the gas-phase reaction Al(C2H5)2(CH3O) → AlH(C2H5)(CH3O) + C2H4 | transition-state theory on CCSD(T)//PBE0-D3(BJ) with Lindemann falloff (remark: the same calculation in ωB97M-V missed its lab check on main-group rates) | log10 of the pressure-dependent rate constant in s⁻¹ at 300 °C and 100 Pa of N2: -1.6
an adatom of H on free-standing monolayer MoSi2N4 | HSE06 | stable charge state at midgap Fermi level: 1 e | highest thermodynamically stable charge state: 1 e | q_min (stable charge states): -1 e
HF2⁻ attack on a Si(OH)3-OSiH3 cluster representing SiO2 with Si–O bond rupture in aqueous medium, microsolvated by 3 extra waters, 1 mol/L etchant, associative route | LC-ωPBE-D3(BJ)/SMD//B3LYP-D4 (remark: this method missed its lab check) | overall free-energy barrier ΔG‡ (25 °C, largest climb from the reactants or any earlier minimum): 51.4 kJ/mol | decadic logarithm of the Eyring–Polanyi rate per bond in s⁻¹ at 25 °C with etchant at 1 mol dm⁻³: 3.8
In-Ga-O in the amorphous phase (In:Ga at. ratio 1:1), Ga atom (with a share of the trapped electrons; neighbours O at 1.89, 1.90 and 1.92 Å; nearest metal Ga at 2.50 Å; 1.72 Å from the defect) at an O vacancy (charge 0; the missing O was bonded to 3 Ga; nearest metals Ga at 1.5 Å, Ga at 1.7 Å, Ga at 2.5 Å, In at 3.0 Å and Ga at 3.3 Å) | HSE06 on r2SCAN geometries (remark: such values missed their lab check; a learned potential made the glass) | ⁷¹Ga C_Q: 15.0 MHz | EFG asymmetry parameter η: 0.80
cubic metallic rhodium in Fm-3m | HSE06 (remark: not checked against measurements) | areal ballistic conductance for transport normal to the (001) plane: 2.13 ×10¹⁵ S/m² | areal ballistic conductance for transport normal to the (110) plane: 2.10 ×10¹⁵ S/m² | areal ballistic conductance for transport normal to the (111) plane: 1.98 ×10¹⁵ S/m² | average Sharvin conductance per unit area over all plane orientations: 2.09 ×10¹⁵ S/m²
CH3CHCH2* → CH3CHCH* + H* on Hf/N-terminated HfN(100) | rev-vdW-DF2 (remark: the program warned about an electronic state) | r(C···H) of the scissile bond in the transition structure: 1.72 angstrom | abs(ν_imag) at the TS, rigid slab: 674 cm-1 | q_ads(TS), net Bader charge: -1.02 e | ZPE correction to E_a,fwd: -0.11 eV
cubic titanium(III) nitride in Fm-3m, interstitial Fe (Fe_i) diffusion | r²SCAN (remark: not checked against measurements) | migration barrier in all three dimensions: 0.79 eV | E_sol of Fe at the highest saddle point (μ_Fe = E_bulk): 7.77 eV
one Co atom on a free-standing pristine ZrS2 monolayer with the octahedral 1T structure, adsorption minimum, periodically repeated 48-atom sheet | r2SCAN+rVV10 (remark: the spin state depends on the k-mesh) | highest occupied level relative to vacuum on the atom side: -5.18 eV | lowest unoccupied molecular orbital (LUMO) energy with respect to the vacuum on the atom's side of the sheet: -5.06 eV
Mo native oxide, modeled as a-MoO3 with 4.1 OH/nm², reaction O-H* + Ru(C6H6)(chd) → O-Ru(chd)(C6H6·H)* (Ru(C6H6)(chd) = (benzene)(1,3-cyclohexadiene)ruthenium), 10 Pa gas pressure, 1.46 nm² cell | transition-state theory on optB88-vdW//r2SCAN+rVV10 (remark: r2SCAN+rVV10 missed its lab check on sticking probabilities; a lower path may exist; from a constrained structure, not a true saddle; its electronic state is in doubt; one patch of a glass that a learned potential made; the product can fall back, so it assumes a further step that takes 1 s; with estimated vibrations) | log10 of the site-normalised net rate (s⁻¹) at 150 °C, parallel reactions not considered: -13.5 | log10 of the site-normalised net rate (s⁻¹) at 250 °C, parallel reactions not considered: -8.5 | log10 of the site-normalised net rate (s⁻¹) at 350 °C, parallel reactions not considered: -5.7 | log10 of the site-normalised net rate (s⁻¹) at 450 °C, parallel reactions not considered: -6.3
wurtzite AlN with 33.3% Dy on the cation sublattice, no applied stress, one SQS realization with cell contents Al32Dy16N48 | r2SCAN+rVV10 | longitudinal acoustic velocity along c (open circuit): 6.85 km/s
wurtzite Al0.75Sc0.25N with 33.3% Ga on the cation sublattice, no applied stress, one SQS realization with cell contents Al20Ga16Sc12N48 | r²SCAN (remark: the same calculation in r2SCAN+rVV10 missed its lab check) | thickness-mode electromechanical coupling coefficient kt²: 9.8 %
dissociative electron attachment to gas-phase GeCl2(NH2) yielding GeCl(NH2)⁻ + Cl | ωB97M-V//ωB97X-D3(BJ) (remark: not checked against measurements) | thermochemical threshold at 0 K: 1.38 eV
alpha-quartz silicon(IV) oxide in P3221, C_Si–Na_i, charge 0, C1 symmetry, local vibrational mode: the 2nd highest of 2, in a phonon gap | RPBE at r2SCAN's lattice (remark: its lab check passed, but had no case like this; may lie within the host's longitudinal optical band) | harm. freq.: 862 cm-1
freestanding (111)-oriented ZrO2 thin film 3 cation layers thick, cut from the ferroelectric orthorhombic Pca2_1 phase, pristine surfaces, polar along [001], lateral lattice parameters relaxed, initial cell areas, faces identified by the initial polarization | r2SCAN+rVV10 (remark: not checked against measurements; the film left that phase as it relaxed, and what it became depends on the search) | ⟨d_M–O⟩ for μ_3-O at the positive polar surface: 2.15 angstrom | mean net Bader charge of O coordinated to 3 metal atoms at the positive polar face: -1.33 e | ⟨d_M–O⟩ for μ_4-O at the positive polar surface: 2.20 angstrom | mean net Bader charge of O coordinated to 4 metal atoms at the positive polar face: -1.35 e
amorphous InGaZnO4 (cooled at 270 K/ps), O atom (bonded to 1 In, 1 Ga and 2 Zn at 1.87 to 2.20 Å), defect-free, quenched sample 1 | LAK on r2SCAN geometries (remark: such values missed their lab check; a learned potential made the glass) | ¹⁷O C_Q: -2.03 MHz
Cr adatom on a freestanding h-BN monolayer | rev-vdW-DF2 (remark: such values missed their lab check) | donor level (+/0) above E_v: 0.88 eV | ε(+1/0) vs. vacuum: -5.09 eV